| Compound | Functional | Remark | Hirshfeld charge on the Pt in the product [e] |
|---|---|---|---|
| vapor-phase oxidative addition (OA) step Pt(CH₂CHCH₂)₂ + CH₃OH → PtH(CH₂CHCH₂)₂(CH₃O) | ωB97X-D3(BJ) | a species has a lower, rearranged form | 0.50 |